Simulation summary

With r2SCAN+rVV10, we obtain for C5H6BrClN4 [C2/c] a hole mass along the b-axis of 16 m_e and a hole effective mass at 7° from the a axis of 26 m_e.